First-principles data

- zirconium tantalum nickel silicide (ZrTaNiSi₃) (space group Amm2, orthorhombic): LDA formation energy -0.54 eV per atom
- WVGe2Si2 (space group Amm2): PET-OMat-S (machine-learned potential) formation energy -0.17 eV per atom
- Ca-Ag-Au compound CaAg₃Au₂ (space group Imm2, orthorhombic): HSE06 formation energy -0.30 eV per atom
- MgCdZn3Te5 (space group R3m): HSE06 formation energy -0.69 eV per atom